Within r2SCAN+rVV10, a neutral C atom on Si's site in clean Si(001)-2×1, strained by −3.0% in its plane (in-plane supercell area of 2.22 nm²) (remark: this method missed its lab check; includes a rearrangement of the surface) is found to have a segregation energy from the ninth atomic layer to the third atomic layer (under a dimer row) (negative if favourable) of -0.71 eV. A neutral Sb atom on Si's site in clean Si(001)-2×1 covered by a two-atomic-layer Ge overlayer (A = 2.36 nm² per surface cell) was studied in rev-vdW-DF2//r2SCAN+rVV10 (remark: r2SCAN+rVV10 missed its lab check; includes a rearrangement of the surface; may include the trapping of the dopant's carrier), where its ΔE(9→3) under a dimer row, negative when favorable equals -0.44 eV.